{"formula": "amorphous In-Ga-Zn oxide (In:Ga:Zn = 2:1:1)", "case": "O atom (bonded to 2 In and 1 Ga; to 3 In and 1 Ga without the defect; 3.72 Å from the defect) at an O vacancy (charge +2; the missing O was bonded to 3 In and 1 Zn; nearest metals Zn at 2.1 Å, In at 2.2 Å, In at 2.8 Å, In at 2.9 Å and Ga at 3.1 Å)", "xc": "r2SCAN", "remark": "such values missed their lab check; a learned potential made the glass; includes a lasting rearrangement of the glass", "quadrupole coupling C_Q of ¹⁷O [MHz]": 4.05, "field-gradient asymmetry η": 0.80}
{"formula": "polar orthorhombic (Pca21) Hf0.5Zr0.5O2 with Ce on 6.25% of the cation sites", "case": "(001) film at -3% biaxial strain, one quasi-random Hf15Zr15Ce2O64 cell, single domain, axis 1 the long one and 3 along the polarization as counted from fluorite", "xc": "LDA", "remark": "not checked against measurements; functionals disagree widely", "piezoelectric constant d33,f of a clamped film (along its normal) [pm/V]": -1.96}
{"formula": "Si dangling bond (backed by two N and one O) near the interface of SiO2 on Si3N4", "case": "0.7 Å into the amorphous Si3N4 from interface 2, total charge 0, reaction: Si-H → bare Si + H on a nearby anion", "xc": "HSE06", "remark": "one path at one site in one model; not checked against measurements", "reaction energy (final less initial state) [eV]": 0.66}
{"formula": "methylated a-SiO2 (SiOCH model) with 2.8 Si-CH3 and 1.4 OH per nm²", "case": "reaction O-[C4H12NSi]* + Ru(EtCp)(dmpd) → O-Ru(EtCp)* + [C4H12NSi]dmpd (Ru(EtCp)(dmpd) = (2,4-dimethylpentadienyl)(ethylcyclopentadienyl)ruthenium) at a full inhibitor layer of bis(dimethylamino)dimethylsilane (bound by SiMe2(NMe2)2 + H* → SiC4H12N* + C2H7N; 0.7 per nm²), in-plane cell area 1.45 nm², pressure of the gas 10 Pa", "xc": "transition-state theory on optB88-vdW//r2SCAN+rVV10", "remark": "not checked against measurements; a higher saddle may lie on the way; one patch of a glass that a learned potential made; the slab may have a lower form; with estimated vibrations", "log10 of the rate constant of the reaction from the adsorbed state in s⁻¹ (250 °C)": -17.1}
{"formula": "c-boron arsenide", "case": "magnesium at an interstitial site (Mg_i), q = +2, defect density 1×10²⁰ cm⁻³, without phonon-carrier scattering", "xc": "PBEsol (partly with r2SCAN force constants) + T-matrix and Boltzmann transport", "remark": "the same calculation in r2SCAN missed its lab check on dopants that give free carriers; from a small supercell, whose images affect the defect strongly", "lattice thermal conductivity at 200 K [W/(m K)]": 244, "lattice thermal conductivity at 400 K [W/(m K)]": 134, "lattice thermal conductivity at 600 K [W/(m K)]": 102}
{"formula": "Cu4RbS3", "sg": "#123", "case": "r2SCAN-relaxed structure", "xc": "r2SCAN + spin-orbit coupling", "ballistic conductance per area (across the (001) plane) [×10¹⁵ S/m²]": 0.0868, "ballistic conductance per area (across the (100) plane) [×10¹⁵ S/m²]": 0.306, "ballistic conductance per area (across the (110) plane) [×10¹⁵ S/m²]": 0.284, "ballistic conductance per area (across the (101) plane) [×10¹⁵ S/m²]": 0.292, "ballistic conductance per area (across the (111) plane) [×10¹⁵ S/m²]": 0.278}
{"formula": "non-crystalline In2O3", "case": "O atom (bonded to 3 In; 2.60 Å from the defect) at an O vacancy holding two H (charge 0; as two H on metals; the missing O was bonded to 4 In; nearest metals In at 2.0 Å, In at 2.1 Å, In at 2.9 Å, In at 3.2 Å and In at 3.6 Å)", "xc": "HSE06 on r2SCAN geometries", "remark": "such values missed their lab check; a learned potential made the glass; the structure isn't a minimum in HSE06", "quadrupole coupling C_Q of ¹⁷O [MHz]": 5.46}
{"formula": "gas-phase ion-pair dissociation e⁻ + MoSF4 → MoSF3⁺ + F⁻ + e⁻", "xc": "B2GP-PLYP-D3(BJ)//ωB97X-D3(BJ)", "remark": "not checked against measurements", "thermochemical threshold energy at 0 K [eV]": 9.47}
{"formula": "Si(100)(2×1) with two F atoms per dimer (one on each Si)", "case": "etch step (*Si)2(*SiF)SnF + HF(g) → (*Si)2SnF2 + *SiHF (HF breaking the Sn-Si dimer bond; Sn in place of the reacting Si atom), 1.18 nm² surface cell", "xc": "HSE06-D3(BJ)//r2SCAN+rVV10 with a ωB97M-V cluster correction", "remark": "not checked against measurements", "adsorption energy before reaction (negative if bound) [eV]": -0.30, "reaction energy (from the separated reactants to the product) [eV]": -0.57}
{"formula": "clean (100) surface of TiN", "case": "acetylacetone (enol) adsorbed, 1.16 nm² supercell", "xc": "r2SCAN+rVV10", "shortest distance from the molecule's O to the surface's Ti [Å]": 1.99, "shortest distance from the molecule's C to the surface's Ti [Å]": 2.27, "elongation of the molecule's most stretched C-O bond on adsorption [%]": 14, "net Bader charge of the adsorbed molecule [e]": -1.17}
{"formula": "O-precovered W(110) (θ = 0.5 ML, threefold hollows, 2×1 structure)", "case": "reaction HfCp(NMe2)3 → C11H22HfN3* + H* (by C-H scission, on the surface's metal atoms; HfCp(NMe2)3 = (cyclopentadienyl)tris(dimethylamido)hafnium), in-plane cell area 1.13 nm², pressure of the gas 10 Pa", "xc": "transition-state theory on optB88-vdW//r2SCAN+rVV10", "remark": "r2SCAN+rVV10 missed its lab check on sticking probabilities; crowded by its periodic images; with estimated vibrations", "Arrhenius activation energy of the reaction from the adsorbed state (250 °C) [eV]": 1.05, "log10 of the rate constant of the reaction from the adsorbed state in s⁻¹ (250 °C)": 2.8, "log10 of the reverse rate constant in s⁻¹ (250 °C)": 4.1, "log10 of the reaction probability per collision (250 °C)": -6.3}
{"formula": "dissociation of gaseous ZrF4(AsH3)⁻ into ZrF4⁻ and AsH3", "xc": "ωB97M-V//ωB97X-D3(BJ)", "remark": "not checked against measurements", "dissociation energy at 0 K [eV]": 0.06}
{"formula": "clean Mo(110) surface", "case": "surface Mo atom (bonded to 10 Mo, and to Mo and Cl of the adsorbate; level with the adsorbate-free surface's top heavy atom; one of 3 alike) beside the adsorbed product of the step MoCl5 → MoCl4* + Cl*, adsorption density 0.89 nm⁻²", "xc": "PBEsol ΔSCF on r2SCAN+rVV10 geometries", "remark": "its lab check passed, but had no case like this; the product may have lower forms", "core-level Mo 3d5/2 binding energy (from the Fermi level, calibrated to one measured line) [eV]": 227.71, "core-level Mo 3d5/2 binding-energy shift (relative to the substrate's own line) [eV]": -0.19}
{"formula": "dissociation of adsorbed HI into adsorbed H and I on Al/Ir-terminated IrAl(110)", "xc": "rev-vdW-DF2", "remark": "the saddle is mainly another motion than the bond's breaking", "I-H distance in the transition state (breaking bond) [Å]": 1.66, "magnitude of the transition state's imaginary frequency (rigid slab) [cm-1]": 25, "net Bader charge on the adsorbate in the transition state [e]": 0.17, "zero-point correction to the forward barrier [eV]": -0.01}
{"formula": "the reaction Al(CH3CH(CH2)CH3)3Cl* + Cu* → Al(CH3CH(CH2)CH3)2Cl* + Cu(CH3CH(CH2)CH3)* on Al-terminated θ-CuAl2(001)", "xc": "harmonic transition-state theory on r2SCAN+rVV10//rev-vdW-DF2", "remark": "the same calculation in rev-vdW-DF2 missed its lab check on barriers; the saddle is only one stage's, and another may be higher; DFT didn't follow the whole path; the saddle is mainly another motion than the bond's breaking", "log10 of the backward rate constant in s⁻¹ (300 °C, per site at unit coverages)": 5.2}
{"formula": "MnP-type NiSi", "sg": "Pnma", "case": "C migration by the interstitial mechanism, path: the lowest for long-range travel along one line", "xc": "PBEsol", "remark": "a rival form or path lies close; not checked against measurements", "lowest principal value of the saddle's elastic dipole less the ground state's orientation average (positive if it expands the crystal) [eV]": -6.4, "middle principal value of the saddle's elastic dipole less the ground state's orientation average (positive if it expands the crystal) [eV]": -2.6, "highest principal value of the saddle's elastic dipole less the ground state's orientation average (positive if it expands the crystal) [eV]": 13.7}
{"formula": "model 2 of the SiO2/Si(001) interface", "case": "Si atom (bonded to 2 O at 1.62 to 1.64 Å and 2 Si at 2.31 to 2.42 Å; 0.1 Å into the amorphous SiO2 from the interface) in a stack", "xc": "HSE06", "remark": "one small model of the interface", "intrinsic-atomic-orbital (IAO) charge of Si (ground state) [e]": 1.05}
{"formula": "CH3C(C)NH on Rh(111)", "xc": "rev-vdW-DF2", "remark": "this method missed its lab check", "formation energy (against CH4(g), NH3(g) and H2(g)) [eV]": 2.69}
{"formula": "layer of (001)-oriented m-HfO2 with an amorphous SiO2 underlayer", "case": "O vacancy with added 2 H (charge +2; 0.9 Å into the monoclinic HfO2 from the interface; nearest its centre are H at 1.0 Å, O at 1.8 Å and Hf at 1.9 Å) in a stack", "xc": "PBEsol on HSE06 geometries", "remark": "atoms' shifts narrowly missed their lab check; one small model of the interface", "initial-state O 1s binding-energy shift caused by the defect (one atom 1.8 Å from the defect's centre) [eV]": 2.05, "initial-state Hf 4f binding-energy shift caused by the defect (one atom 1.9 Å from the defect's centre) [eV]": 1.11, "initial-state O 1s binding-energy shift caused by the defect (one atom 2.5 Å from the defect's centre) [eV]": 0.77, "initial-state Hf 4f binding-energy shift caused by the defect (one atom 2.5 Å from the defect's centre) [eV]": 0.74, "initial-state O 1s binding-energy shift caused by the defect (one atom 3.0 Å from the defect's centre, the 3rd highest in value of 3 sorts there) [eV]": 0.54, "initial-state O 1s binding-energy shift caused by the defect (one atom 3.0 Å from the defect's centre, the 2nd highest in value of 3 sorts there) [eV]": 0.66}
{"formula": "gas-phase dissociative ionization e⁻ + In(C5Me5)Me → In(C5Me5) + CH3⁺ + 2 e⁻", "xc": "ωB97M-V//ωB97X-D3(BJ)", "remark": "not checked against measurements", "thermochemical threshold energy at 0 K [eV]": 10.06}
{"formula": "an isolated pair of neutral Fe and Br atoms", "case": "lowest electronic state found, the interaction energy over the bare nuclei's repulsion", "xc": "scalar-relativistic r2SCAN", "remark": "not checked against measurements", "screening function (0.6 Å apart)": 0.0378, "screening function (0.7 Å apart)": 0.0260, "screening function (0.8 Å apart)": 0.0177, "screening function (0.9 Å apart)": 0.0119, "screening function (1 Å apart)": 0.00807, "screening function (1.1 Å apart)": 0.00554}
{"formula": "second intermediate of Nb-O bond breaking in the aqueous etching of Nb2O5 by HCl (modeled with the NbO(OH)2-ONbO(OH)2 cluster)", "case": "3 further explicit waters, etchant at 1 mol/L, its parts already together, a path on which the metal first binds the new group; at this point: with the bond whole and a new group other than water on the metal", "xc": "ωB97M-V/SMD//B3LYP-D4", "Nb-O Wiberg bond order (bond to the leaving group)": 0.51, "intrinsic atomic orbital charge on the central Nb [e]": 1.80, "intrinsic atomic orbital charge on the leaving O [e]": -0.80, "Nb-Cl Wiberg bond order (new bond)": 0.65}
{"formula": "Gd,Si-codoped polar orthorhombic (Pca2_1) ZrO2 with Gd on 6.25% and Si on 3.12% of the cation sites and compensating vacancies on 1.56% of the O sites", "case": "fully relaxed, one Zr29Gd2SiO63 SQS, lowest unconstrained polarization switching pathway found for 32 f.u.", "xc": "LDA", "remark": "not checked against measurements; its saddle is one of uniform reversal", "switching barrier [meV per formula unit]": 30.1}
{"formula": "a-HfO2 between two TaN(001) contacts (4.8 extra O/nm²)", "case": "Ta atom (bonded to 2 O at 2.01 to 2.05 Å and 5 N at 2.22 to 2.26 Å; in the electrode's outer plane) in a stack", "xc": "PBEsol ΔSCF on r2SCAN geometries", "remark": "atoms' shifts narrowly missed their lab check; one small model of the interface; the stack has a lower, rebuilt form", "difference of the Ta 4f binding energy from that of gaseous TaF5 (the solid's counted from the Fermi level, and the gas's from the vacuum level) [eV]": -10.32, "core-level Ta 4f binding-energy shift (relative to the mean line inside the electrode) [eV]": 1.07, "initial-state part of the Ta 4f shift (relative to the mean line inside the electrode) [eV]": 1.11, "final-state (screening) part of the Ta 4f shift (relative to the mean line inside the electrode) [eV]": -0.04}
{"formula": "ruthenium", "sg": "#194", "case": "randomly distributed N interstitials, N_defects/N_sites = 3.1/100, static ions, directional average", "xc": "r2SCAN + Kubo-Greenwood on PBEsol geometries", "remark": "not checked against measurements", "residual resistivity [μΩ cm]": 14.1, "residual resistivity per defect concentration [μΩ cm per % of sites]": 4.5}
{"formula": "amorphous In-Ga-Zn oxide (In:Ga:Zn = 5:1:3)", "case": "O atom (bonded to 3 In and 1 Zn; 3.33 Å from the defect) at an O vacancy (charge +2; the missing O was bonded to 2 In and 1 Zn; nearest metals Zn at 2.2 Å, In at 2.3 Å, In at 2.7 Å, Zn at 3.2 Å and In at 3.3 Å)", "xc": "HSE06 on r2SCAN geometries", "remark": "such values missed their lab check; a learned potential made the glass", "quadrupole coupling C_Q of ¹⁷O [MHz]": 3.51}
{"formula": "InGaZnO4 in a low-density amorphous state at 5.24 g/cm³", "case": "O atom (bonded to 2 In and 1 Ga; to 2 In, 1 Ga and 1 Zn without the defect; 2.97 Å from the defect) at interstitial H (charge -1; as H on metal; nearest metals Zn at 1.8 Å, In at 1.9 Å, Zn at 2.7 Å, Ga at 2.7 Å and In at 2.8 Å)", "xc": "LAK on r2SCAN geometries", "remark": "such values missed their lab check; a learned potential made the glass; usually not the lowest form at this charge; includes a lasting rearrangement of the glass", "quadrupole coupling C_Q of ¹⁷O [MHz]": 2.31}
{"formula": "the gas-phase reaction TaF5 + H2O → TaF4(OH) + HF", "xc": "transition-state theory on PBE0-D3(BJ)", "remark": "not checked against measurements; the saddle lies below the separated products; the barrier from the reactants' complex may be much higher", "log10 of the rate per molecule in s⁻¹ under 100 Pa of the co-reactant (200 °C)": 2.3, "log10 of the rate per molecule in s⁻¹ under 100 Pa of the co-reactant (300 °C)": 2.4, "log10 of the rate per molecule in s⁻¹ under 100 Pa of the co-reactant (400 °C)": 2.5}
{"formula": "gas-phase reaction GaCl2(OiPr) → GaCl2(OH) + propene", "xc": "transition-state theory on ωB97M-V//PBE0-D3(BJ)", "remark": "not checked against measurements", "log10 of the high-pressure rate constant in s⁻¹ (200 °C)": -13.2, "log10 of the high-pressure rate constant in s⁻¹ (300 °C)": -8.4, "log10 of the high-pressure rate constant in s⁻¹ (400 °C)": -5.1}
{"formula": "lone Sr atom on a substrate-free h-BN monolayer with a four-atom hole left by taking out one B and its three nearest neighbours", "xc": "RPBE on r2SCAN+rVV10 geometries", "remark": "the same calculation in r2SCAN+rVV10 missed its lab check", "binding energy (at its deepest site, against the free atom, positive if bound) [eV]": 0.38, "energy relative to the free atom (at the transition state for passing through) [eV]": 1.40, "energy relative to an adatom on the pristine sheet (at its deepest site) [eV]": -0.51, "energy relative to an adatom on the pristine sheet (at the transition state for passing through) [eV]": 1.27}
{"formula": "zirconia", "sg": "#137", "case": "substitutional palladium on the zirconium site (Pd_Zr), dopant-favourable growth limit, (Δμ_Pd, Δμ_Zr) = (-0.08, -8.96) eV with respect to the elements", "xc": "r2SCAN with HSE06 band edges", "remark": "not checked against measurements", "formation energy with Fermi level at valence band top (charge +5) [eV]": -2.93, "formation energy with Fermi level at valence band top (charge +4) [eV]": -2.46, "formation energy with Fermi level at valence band top (charge +3) [eV]": -1.77, "formation energy with Fermi level at valence band top (charge +2) [eV]": -1.01, "formation energy with Fermi level at valence band top (charge +1) [eV]": 1.16, "formation energy with Fermi level at valence band top (charge 0) [eV]": 2.31}
{"formula": "(310) twin grain boundary in monoclinic HfO2", "xc": "PBEsol", "remark": "not checked against measurements; a lower structure may exist", "grain boundary energy [J/m²]": 1.666}